Calculated properties

At the DFT (r2SCAN) level, Mg on Si's site next to interstitial F in 4H-SiC (P63mc) (4H polytype, charge -1, C1 but nearly Cs symmetry, atom: the defect's Mg, with 1 F, 4 C and 3 Si as neighbours) (remark: the structure changed as it relaxed; further local modes may be missing) shows a single-atom (Einstein) wavenumber (stiffest axis, with all other atoms held) of 523 cm-1, a single-atom (Einstein) wavenumber (middle axis, with all other atoms held) of 456 cm-1 and a single-atom (Einstein) wavenumber (softest axis, with all other atoms held) of 418 cm-1. According to r2SCAN+rVV10, an unsupported 8-cation-layer (011) slab cleaved from ferroelectric o-ZrO2 (Pca21) (polar axis along c, 4 H2O adsorbed on each surface per 38 Å² cell) (remark: not checked against measurements; the bare film is only metastable; some molecules are loosely bound and turn easily; sensitive to the arrangement of H) has a change in ionisation energy from the bare film (from the bulk band edge, mean of both faces) of 0.10 eV. According to DFT (r2SCAN), a Ga atom (bonded to 4 O; 2.54 Å from the defect) at an O vacancy with one H 4.6 Å away (charge +1; as H on metal; the missing O was bonded to 1 In and 3 Zn; the metals nearest to the vacant site are Zn at 1.9 Å, Zn at 2.3 Å, In at 2.6 Å, Zn at 2.9 Å and Ga at 3.2 Å) in a-InGaZnO4 (cooling rate 270 K/ps) (remark: such values missed their lab check; a learned potential made the glass; includes a lasting rearrangement of the glass; the sign means little, as η is near 1) has a quadrupole coupling C_Q of ⁷¹Ga of -18.0 MHz and a field-gradient asymmetry η of 0.95. At the rev-vdW-DF2 on r2SCAN+rVV10 geometries level, the reaction Si-O + HCl → Si-Cl + H-O of one molecule with one Si-O bond in glassy HfSiO4 (attack on Si bonded to 4 O, cleaving one typical 1.62 Å bond to O that bridges 2 Si at 138°) (remark: barely checked against measurements; a learned potential made the glass; other bonds change too; probably about 0.2 eV too low, to judge by coupled cluster on molecules; the search is unsure in glasses with a metal; includes the molecule's move from another atom, where it may react more easily; the attacked bond doesn't fully break) shows an activation barrier (from the molecule's lowest state beside the bond) of 0.87 eV.